Task: estimate the PET-MAD-S 1.6 (machine-learned potential) result for Ta4NbC5 in R-3m.
Answer: volume 11.1 Å³ per atom

Task: estimate the DFT (PBE) result for Mn2NiAuAs2 in R3m.
Answer: net magnetic moment 1.50 μB per atom

Task: estimate the SCAN result for Co2Ni3Cu3 in P4mm.
Answer: net magnetic moment 0.70 μB per atom

Task: estimate the B3LYP result for MgHg4S5 in I-4m2.
Answer: calculated smallest direct gap 1.231 eV

Task: estimate the r2SCAN meta-GGA result for Ge2BiSb3Te8 in Cm (at 1 GPa).
Answer: longest distance from Sb to its first shell of neighbours 3.261 Å and change in volume -2.996 %

Q: What does DFT (PBEsol) give for bismuth antimonide in Pm-3m?
A: The calculated band gap is 0.00 eV.

Q: What does DFT-LDA give for Li2NbBiO6 in R3?
A: The mean electron effective mass is 0.61 electron masses.

Task: estimate the DFT-LDA result for AgBiPI in R3m.
Answer: lowest optical phonon at the zone centre (negative if imaginary) 64.56 cm⁻¹

Q: What does rev-vdW-DF2 give for Co2PAsSe6 in Cm?
A: The volume is 20.9 Å³ per atom.

Task: estimate the r2SCAN meta-GGA result for MnFeGa4O8 in F-43m (remark: not the ground state).
Answer: volume 10.8 Å³ per atom

Q: What does B3PW91 give for SnGe3 in P-6m2 (+1% biaxial strain in the (0001) plane) (remark: doubtful)?
A: The calculated band gap is 0.36 eV.

Task: estimate the DFT (PBE) result for InAlN2 in P3m1.
Answer: lattice constant a 3.341 Å, lattice constant c 16.44 Å, density 5.321 g/cm³, mean distance to the nearest neighbour 1.982 Å, shortest distance from Al to its first shell of neighbours 1.884 Å and longest distance from Al to its first shell of neighbours 2.007 Å

Task: estimate the PBE+U result for Ni3Sb4O6F6 in I-43m.
Answer: lattice constant a 8.196 Å
Experiment gives it a = 8.078 Å (cubic).

Task: estimate the DFT (PBEsol) result for anatase titanium(IV) oxide in I4_1/amd.
Answer: energy relative to the Pbca structure -6.95 meV/atom

Q: What does DFT (PBEsol) give for zincblende gallium mononitride in F-43m (on the lattice of AlN)?
A: The mean electronic relative permittivity is 5.518, the long-wavelength refractive index (mean over directions) is 2.349 and the birefringence (extraordinary less ordinary index) is 0.000.
In experiments on unstrained GaN (zinc blende, F-43m), the electronic permittivity is 5.35 (single crystal, 300 K). In experiments on unstrained GaN (zincblende, F-43m), the refractive index is 2.5 (at 413 nm).

Q: What does DFT (PBE) give for W4Mo3 in Fmm2 (-1.5% biaxial strain in the (001) plane)?
A: The density of states within about 0.2 eV of the Fermi level is 0.534 states/eV per atom.